Computed values

## ZrI3 (zirconium triiodide) (#193)
rev-vdW-DF2 results
remark: has imaginary modes
minimum I-Zr distance: 2.915 Å
minimum Zr-Zr distance: 3.269 Å